Compound & Symmetry & Case & Theory & Remark & Result \\
\hline
Mg2HgO3 & Pmmm & - & r2SCAN & - & calculated density 7.217 g/cm^3; mean nearest-neighbor separation 2.176 angstrom; a-axis lattice constant 3.141 angstrom; lattice constant b 4.485 angstrom; lattice parameter c 9.706 angstrom; mean distance between the mercury site and the 6 closest atoms 2.324 angstrom \\
rhombohedral Bi2Se3 & R-3m & -4.5% uniaxial strain along [0001] & r2SCAN+D3(BJ) & - & lowest zone-center optical phonon frequency (negative if imaginary) 42.57 cm⁻¹ \\
SrIn2P2 & R-3m & cell parameters taken from CaIn2P2 & r2SCAN & - & computed band-gap energy 0.92 eV \\
lanthanum gallate (LaGaO3) & P6_3/mmc & - & r2SCAN+D3(BJ) & - & E_f -2.86 eV per atom \\
InGaN2 & P3m1 & -1% uniaxial strain along [0001] & PET-OMAD-S (machine-learned potential) & without LO-TO splitting & highest phonon wavenumber at q = 0 (without LO–TO splitting) 646 cm⁻¹ \\
MgZn2O3 & Cmc2_1 & - & r2SCAN-L & doubtful: it includes the strain energy of another functional's geometry & E_f -2.00 eV per atom \\
AgRhSe2 & R3m & - & PET-OMAD-S (machine-learned potential) & - & lowest zone-center optical phonon frequency (negative if imaginary) 37.36 cm⁻¹ \\
Zn3CdP8 & P1 & - & r2SCAN & - & E_f -0.28 eV per atom \\
RuPdZn2 & P4/mmm & - & PBEsol & - & average DOS within approximately ±0.2 eV of the Fermi level 0.864 states/eV per atom; average band velocity magnitude at EF 3.435 10⁵ m/s; Hill shear modulus 68.69 GPa; VRH-averaged elastic modulus E 183.9 GPa; single-crystal elastic constant C11 309.8 GPa; single-crystal elastic constant C12 85.07 GPa \\
BaVF6 & R-3m & - & SevenNet-0 (machine-learned potential) & without LO-TO splitting & highest phonon wavenumber at q = 0 (without LO–TO splitting) 561 cm⁻¹ \\
TiNb4 & R-3m & - & PBEsol & - & average DOS within approximately ±0.2 eV of the Fermi level 1.511 states/eV per atom \\
V3WGa2C2 & P3m1 & - & PET-OMat-S (machine-learned potential) & - & single-crystal elastic constant C44 141.8 GPa; Poisson's ratio (Voigt–Reuss–Hill average) 0.229; longitudinal wave velocity of the polycrystalline aggregate 6.277 km/s; transverse wave speed cT in a polycrystalline solid 3.722 km/s; ΘD (elastic) 530.4 K \\